Within r²SCAN, Li5RhO4 (space group C2/m, No. 12) is found to have a ΔH_f of -1.7 eV/atom.
Within r2SCAN+rVV10, RbGa25Ge23Te24 (space group R3, No. 146) is found to have a ΔH_f of -0.3 eV/atom.
Within r²SCAN, KBaLaI6 (space group P312, No. 149) is found to have a ΔH_f of -1.8 eV/atom.
VSiF6 (space group P-31c, No. 163) was studied in r2SCAN+U, where its ΔH_f equals -3.3 eV/atom.